Calculated properties

Formula & Space group & Case & Theory & Remark & Result & experimental value \\
\hline
BaSr2Mg2In2 & R-3m & - & r2SCAN & - & electronic DOS in a window of about ±0.2 eV centered on the Fermi energy 0.419 states/eV per atom & - \\
Al$_{2}$LiNaSe$_{4}$ & I$\bar{4}$ & - & rSCAN & - & electron band mass 0.26 m_e & - \\
AlGa$_{4}$La & Cmcm & (110) surface, 8.6 Å film & HSE06 & - & work function Φ 3.26 eV & - \\
Cd8S3Se3Te2 & Pm & neutral Se-on-S antisite (site 1 of 2), 32-atom cell, from the pure elements & vdW-DF2 & doubtful: it includes the strain energy of another functional's geometry & defect formation energy 0.53 eV & - \\
Pb4S3Se & P2/m & neutral Se-on-S antisite (site 2 of 3), 32-atom cell & HSE06 & - & calculated largest energy gap near the Fermi level 0.745 eV; calculated E$_{LUMO}$ − E$_{HOMO}$ 0.745 eV & - \\
CoNi$_{3}$Pd$_{3}$ & Imm2 & - & HSE06 & - & maximum local spin moment 2.305 Bohr magnetons & - \\
In$_{2}$LaMgPd$_{4}$ & R$\bar{3}$m & - & r2SCAN & - & electronic DOS in a window of about ±0.4 eV centered on the Fermi energy 0.471 states/eV per atom & - \\
Ag$_{2}$Cr$_{2}$S$_{6}$Si & C2/m & (010) surface, 5.1 Å film & WC & not the ground state & magnetic moment per atom 0.55 μ_B/atom & - \\
CsKZn2As2 & P-3m1 & - & PBEsol & - & electron band mass 0.05 m_e & - \\
NaCl-type indium(III) arsenide & - & (001) surface, 11.3 Å film & r²SCAN+SOC & doubtful: it includes the strain energy of another functional's geometry & specific surface energy 0.36 J/m2 & InAs (F-43m): surface energy = 0.43 J/m² (single crystal, (110) face, indentation) \\
La2Zn4SnGe3 & P-4m2 & neutral Zn vacancy (site 3 of 3), 30-atom cell & HSE06 & - & electronic DOS in a window of about ±0.4 eV centered on the Fermi energy 0.219 states/eV per atom & - \\
Ba3Hf2InO9 & P-3m1 & Ca substituting for Ba (site 1 of 2), 1 in 6 & r2SCAN & doubtful: the result may have an error that comes from the set-up or the analysis & doped-site bond distance d$_{avg}$, averaged over the 12 nearest neighbours 2.925 angstrom & - \\